{"formula": "Ni2AgSi", "case": "thin (110)-oriented layer, thickness: approx. 8 Å, indexing: ordered cell, substitution: Cu for outermost Ag", "xc": "SOGGA", "electronic DOS in a window of about ±0.2 eV centered on the Fermi energy [states/eV per atom]": 0.461}
{"formula": "orthorhombic Hf6MnZn5", "sg": "Immm", "case": "(0 0 1) surface plane, slab thickness = 6.8 Å", "xc": "vdW-DF-cx", "electronic DOS in a window of about ±0.2 eV centered on the Fermi energy [states/eV per atom]": 1.177}